## InBAl6N8 in P3m1
PET-MAD-S 1.6 (machine-learned potential) results
average volume per atom: 10.5 Å^3/atom

## NbRhCu4 in F-43m
r2SCAN results
resistivity ρ at 300 K: 26.3 μΩ-cm

## Be2ScWS3O3 in P1
r2SCAN results
remark: without LO-TO splitting
highest phonon wavenumber at q = 0 (without LO–TO splitting): 812 cm-1

## NaYOsH6 in F-43m
HSE06 results
VRH Poisson's ratio: 0.227
vL (polycrystal): 4.846 km/s
polycrystalline transverse sound velocity: 2.880 km/s
θD from elastic constants: 446.7 K

## Sr3Ag2Sn2P4 in P-3m1, lattice parameters set to Sr3Ag2Zn2P4 values
PBEsol results
average nearest-neighbor distance: 2.692 angstrom
mean distance between the tin site and the 4 closest atoms: 2.893 angstrom

## SrCa2Te3 in P-3m1
r2SCAN results
formation energy per atom: -1.96 eV per atom

## SrAlSn in P-6m2
r2SCAN results
density ρ: 4.409 g cm⁻³
average nearest-neighbor distance: 2.959 angstrom
length of lattice vector a: 4.585 angstrom
unit-cell edge length c: 4.826 angstrom
mean distance between the strontium site and the 12 closest atoms: 3.582 angstrom

## SrRh2SiAs in I4mm
PBEsol results
formation energy per atom: -0.90 eV per atom

## BaSrCdMoO6 in F-43m, lattice parameters set to BaSrZnMoO6 values
r2SCAN results
lowest zone-centre optic mode frequency (negative when imaginary): -187.8 cm-1
⟨ε∞⟩: 4.718
polarization-averaged long-wavelength refractive index: 2.172
birefringence n∥ − n⊥ relative to the optic axis: 0.000

## CaNi4S6O2 in R-3m
PBEsol results
computed E_gap: 0.00 eV

## K2PCl5 in I4mm
PBEsol results
lowest zone-centre optic mode frequency (negative when imaginary): 42.55 cm-1
⟨ε∞⟩: 3.142
polarization-averaged long-wavelength refractive index: 1.772
birefringence n∥ − n⊥ relative to the optic axis: -0.200

## CSi3 in C2/m
PBEsol results
computed E_gap: 0.00 eV

## 2H-SnS2 in P-3m1, at 3 GPa
r2SCAN+D3(BJ) results
computed lowest direct bandgap: 2.286 eV
measured: SnS2 (CdI2 type (C6), P-3m1) at ambient pressure: smallest direct gap 2.88 eV (direct transition, optical absorption)

## RhNiCd2 in P4/mmm
PBEsol results
DOS within ~0.2 eV of EF: 0.369 states/eV per atom
average Fermi velocity: 5.007 10⁵ m/s
isotropic shear modulus μ (Hill approximation): 55.83 GPa
VRH-averaged elastic modulus E: 149.1 GPa
single-crystal elastic constant C11: 252.7 GPa
single-crystal elastic constant C12: 61.47 GPa

## TaMn4Rh in F-43m
PET-OMat-S (machine-learned potential) results
lowest zone-centre optic mode frequency (negative when imaginary): 105.1 cm-1

## Zn5S4Te in I-4
r2SCAN results
hole eff. mass (directional harmonic avg.): 0.382 m0